Simulation summary

When tantalum substituting for Cm in CmO2 [Fm-3m, cubic] (site fraction 1/8) is calculated with r²SCAN, the net spin magnetic moment per cell is 43 Bohr magnetons and the max. atomic spin moment ms is 6.139 Bohr magnetons.
When a neutral lanthanum antisite on the magnesium site (next to 2 Cu, 5 La, 4 Mg and 1 Pt) in Mg4La2PtCu [Amm2, orthorhombic] (32 atoms per supercell, pure elements as reference) is calculated with PET-MAD-S 1.6 (machine-learned potential), the E_f is 0.8 eV.
We ran HSE on the (101) face of CuAlSe2 [P42/m, tetragonal] (8.3 Å thin film) and found that its theoretical lowest direct band-gap energy E_dir is 3.426 eV. As measured, bulk CuAlSe2 (I-42d) has a band gap of 2.67 eV (direct).
When Sn2Si5C [Cm] is calculated with GGA-PBEsol, the mean atomic volume is 20 A^3/atom.